First-principles data

DFT (PBE) run on Au₂InSb [P2₁/m] finished: mean bond length between the Au site and its 7 nearest neighbours = 2.917 Å